DFT results

DFT (r2SCAN) run on tetragonal LiSr4Si4N8F (P4nc) finished: average volume per atom = 13 Å^3/atom
r2SCAN+rVV10 run on orthorhombic Sr-Ni-Ga compound Sr3Ni2Ga9 (Immm) finished: E_form = -0.4 eV/atom
DFT (r2SCAN) run on cubic barium tantalum oxide (BaTaO3) (Pm-3m) finished: E_form = -3.1 eV/atom
DFT (r2SCAN) run on tetragonal cadmium beryllium telluride (CdBe4Te5) (I-4) finished: average volume per atom = 25 Å^3/atom